DFT results

1. Ir_6 cluster on the clean IrO2(110) surface, most stable of the structures adsorbed flat: r²SCAN+rVV10 (remark: may include a change of the surface itself; the thin slab distorts) shortest Ir-Ir distance within the cluster 2.34 Å, shortest distance to a surface O atom 2.00 Å, net Bader charge on the cluster 1.84 e, net Hirshfeld spin moment on the cluster 2.7 μB, adhesion energy against the free cluster frozen in this shape (positive if bound) 14.12 eV
2. amorphous multicomponent oxide with In, Ga and Zn cations in a mole ratio of 10:1:1, O atom (neighbours Ga at 1.87 Å (which has 4 O), In at 2.09 Å (5 O), In at 2.10 Å (4 O); 2.35 Å from the defect) at an O vacancy (charge 0; the missing O was bonded to 3 In; nearest metals In at 1.7 Å, In at 2.1 Å, In at 2.1 Å, In at 3.1 Å and In at 3.6 Å): LAK with a full core hole on r²SCAN geometries (remark: such values missed their lab check; a learned potential made the glass) shift of the onset of the O K-edge absorption (relative to the same atom without the defect) -0.42 eV, shift of the centroid of the O K-edge absorption (relative to the same atom without the defect) 0.02 eV